SrScCuSSe2 (Cmcm) by PET-MAD-S 1.6 (machine-learned potential) -> modulus of rigidity (Hill average) 36.02 GPa, Young's modulus (Voigt–Reuss–Hill average) 89.79 GPa, ν_VRH 0.246, longitudinal acoustic velocity (polycrystalline average) 4.663 km/s, aggregate shear-wave velocity VS 2.705 km/s, θD from the mean sound velocity 320.4 K
Y2Cu3Ga2 (C2/m) by PET-MAD-S 1.6 (machine-learned potential) -> modulus of rigidity (Hill average) 31.79 GPa, Young's modulus (Voigt–Reuss–Hill average) 84.27 GPa, ν_VRH 0.325, longitudinal acoustic velocity (polycrystalline average) 4.259 km/s, aggregate shear-wave velocity VS 2.168 km/s, θD from the mean sound velocity 277.0 K
TiCo6Si6 (P6/mmm) by MACE-MPA-0 (machine-learned potential) -> modulus of rigidity (Hill average) 103.1 GPa, Young's modulus (Voigt–Reuss–Hill average) 263.2 GPa, elastic tensor component C11 317.8 GPa, elastic tensor component C12 117.6 GPa, elastic tensor component C13 116.0 GPa, elastic tensor component C33 447.3 GPa
Co2Cu5 (I4/mmm) by MEAM (force field) -> modulus of rigidity (Hill average) 57.24 GPa, Young's modulus (Voigt–Reuss–Hill average) 152.6 GPa, elastic tensor component C11 249.9 GPa, elastic tensor component C12 72.62 GPa, elastic tensor component C13 131.4 GPa, elastic tensor component C33 204.6 GPa
MgPbBr4 (P2/m) by MACE-MPA-0+D3(BJ) (machine-learned potential) -> modulus of rigidity (Hill average) 9.01 GPa, Young's modulus (Voigt–Reuss–Hill average) 22.79 GPa, ν_VRH 0.265
SrZnSi (P-6m2) by PET-OMat-S (machine-learned potential) -> modulus of rigidity (Hill average) 35.84 GPa, Young's modulus (Voigt–Reuss–Hill average) 86.34 GPa, elastic tensor component C11 118.2 GPa, elastic tensor component C12 27.06 GPa, elastic tensor component C13 19.11 GPa, elastic tensor component C33 80.59 GPa
SrPdP (P63/mmc) by PET-MAD-S 1.6 (machine-learned potential) -> modulus of rigidity (Hill average) 33.64 GPa, Young's modulus (Voigt–Reuss–Hill average) 87.91 GPa, elastic tensor component C11 142.6 GPa, elastic tensor component C12 79.03 GPa, elastic tensor component C13 41.28 GPa, elastic tensor component C33 99.38 GPa
CoAg3Cu2 (C2/m) by MACE-MPA-0 (machine-learned potential) -> modulus of rigidity (Hill average) 31.52 GPa, Young's modulus (Voigt–Reuss–Hill average) 86.10 GPa, ν_VRH 0.366, longitudinal acoustic velocity (polycrystalline average) 3.978 km/s, aggregate shear-wave velocity VS 1.830 km/s, θD from the mean sound velocity 249.0 K
Sr3Pd6Sn3As2P (Fmm2) by PET-MAD-S 1.6 (machine-learned potential) -> modulus of rigidity (Hill average) 22.63 GPa, Young's modulus (Voigt–Reuss–Hill average) 61.67 GPa, max. Γ phonon freq. (computed cell) 259.3 cm^-1, alloy formation enthalpy from the I4mm parent compounds SrPd2SnP and SrPd2SnAs -2.407 meV/atom, ν_VRH 0.363, longitudinal acoustic velocity (polycrystalline average) 3.766 km/s
Ge2HfTiO6 (R3m) by MACE-MPA-0 (machine-learned potential) -> modulus of rigidity (Hill average) 37.34 GPa, Young's modulus (Voigt–Reuss–Hill average) 99.55 GPa, elastic tensor component C11 204.6 GPa, elastic tensor component C12 108.9 GPa, elastic tensor component C13 51.50 GPa, elastic tensor component C33 119.6 GPa
RhCo4Al5 (P4/mmm) by PET-OMat-S (machine-learned potential) -> modulus of rigidity (Hill average) 98.77 GPa, Young's modulus (Voigt–Reuss–Hill average) 249.9 GPa, elastic tensor component C11 259.4 GPa, elastic tensor component C12 139.5 GPa, elastic tensor component C13 130.3 GPa, elastic tensor component C33 276.0 GPa
Cs2KRbMg2Cd2Sb4 (Fmm2) by BEEF-vdW -> modulus of rigidity (Hill average) 10.25 GPa, Young's modulus (Voigt–Reuss–Hill average) 25.64 GPa, max. Γ phonon freq. (computed cell) 221.0 cm^-1, alloy formation enthalpy from the Pmm2 parent compounds CsRbMgCdSb2 and CsKMgCdSb2 0.039 meV/atom, ν_VRH 0.251, longitudinal acoustic velocity (polycrystalline average) 2.676 km/s
zirconium(IV) selenide (Fd-3m) by PET-OMAD-S (machine-learned potential) -> modulus of rigidity (Hill average) 23.92 GPa, Young's modulus (Voigt–Reuss–Hill average) 59.19 GPa, elastic tensor component C11 61.16 GPa, elastic tensor component C12 25.72 GPa, elastic tensor component C44 29.24 GPa, ν_VRH 0.237
WPt2Si3 (Pmc2_1) by MACE-MPA-0 (machine-learned potential) -> modulus of rigidity (Hill average) 85.08 GPa, Young's modulus (Voigt–Reuss–Hill average) 226.3 GPa, max. Γ phonon freq. (computed cell) 364.9 cm^-1, ν_VRH 0.330, longitudinal acoustic velocity (polycrystalline average) 5.214 km/s, aggregate shear-wave velocity VS 2.627 km/s
Sc2IrO6 (P4_2/mnm) by MACE-MPA-0 (machine-learned potential) -> modulus of rigidity (Hill average) 60.24 GPa, Young's modulus (Voigt–Reuss–Hill average) 162.2 GPa, elastic tensor component C11 210.1 GPa, elastic tensor component C12 165.8 GPa, elastic tensor component C13 129.8 GPa, elastic tensor component C33 323.2 GPa
Ga2GeS (I-42d) by MACE-MPA-0+D3(BJ) (machine-learned potential) -> modulus of rigidity (Hill average) 23.62 GPa, Young's modulus (Voigt–Reuss–Hill average) 63.17 GPa, elastic tensor component C11 95.76 GPa, elastic tensor component C12 56.15 GPa, elastic tensor component C13 52.70 GPa, elastic tensor component C33 74.50 GPa
MoCo5Pt6 (Immm) by PET-OMat-S (machine-learned potential) -> modulus of rigidity (Hill average) 104.8 GPa, Young's modulus (Voigt–Reuss–Hill average) 263.4 GPa, ν_VRH 0.257, longitudinal acoustic velocity (polycrystalline average) 4.513 km/s, aggregate shear-wave velocity VS 2.580 km/s, θD from the mean sound velocity 356.5 K
Al5PAsSb3 (R3m) by MACE-MPA-0 (machine-learned potential) -> modulus of rigidity (Hill average) 27.34 GPa, Young's modulus (Voigt–Reuss–Hill average) 71.45 GPa, elastic tensor component C11 101.6 GPa, elastic tensor component C12 41.74 GPa, elastic tensor component C13 38.41 GPa, elastic tensor component C33 113.9 GPa
Ta3AsP2 (P-6m2) by MACE-MPA-0 (machine-learned potential) -> modulus of rigidity (Hill average) 112.1 GPa, Young's modulus (Voigt–Reuss–Hill average) 282.5 GPa, elastic tensor component C11 298.6 GPa, elastic tensor component C12 126.8 GPa, elastic tensor component C13 136.1 GPa, elastic tensor component C33 385.8 GPa
HfZrCTe (P-3m1) by MACE-MPA-0 (machine-learned potential) -> modulus of rigidity (Hill average) 87.20 GPa, Young's modulus (Voigt–Reuss–Hill average) 220.8 GPa, elastic tensor component C11 250.7 GPa, elastic tensor component C12 90.97 GPa, elastic tensor component C13 112.7 GPa, elastic tensor component C33 290.3 GPa
ZrTi3Mn2 (P4/mmm) by PET-OMat-S (machine-learned potential) -> modulus of rigidity (Hill average) 38.62 GPa, Young's modulus (Voigt–Reuss–Hill average) 104.8 GPa, elastic tensor component C11 228.6 GPa, elastic tensor component C12 87.32 GPa, elastic tensor component C13 77.58 GPa, elastic tensor component C33 171.0 GPa
ZrVMoGa4 (I-4m2) by PET-OMat-S (machine-learned potential) -> modulus of rigidity (Hill average) 87.18 GPa, Young's modulus (Voigt–Reuss–Hill average) 215.7 GPa, max. Γ phonon freq. (computed cell) 285.6 cm^-1, alloy formation enthalpy from the I4/mmm parent compounds ZrV2Ga4 and ZrMo2Ga4 -17.89 meV/atom, ν_VRH 0.237, longitudinal acoustic velocity (polycrystalline average) 5.748 km/s
K2Pb2Ge2O7 (P-3) by DFT (PBEsol) -> modulus of rigidity (Hill average) 21.07 GPa, Young's modulus (Voigt–Reuss–Hill average) 54.01 GPa, elastic tensor component C11 89.54 GPa, elastic tensor component C12 38.29 GPa, elastic tensor component C13 18.68 GPa, elastic tensor component C33 56.90 GPa
Rh4NiPdZn6 (I4/mmm) by MACE-MPA-0 (machine-learned potential) -> modulus of rigidity (Hill average) 62.39 GPa, Young's modulus (Voigt–Reuss–Hill average) 164.3 GPa, max. Γ phonon freq. (computed cell) 219.4 cm^-1, alloy formation enthalpy from the P4/mmm parent compounds Rh2PdZn3 and Rh2NiZn3 10.37 meV/atom, ν_VRH 0.317, longitudinal acoustic velocity (polycrystalline average) 4.876 km/s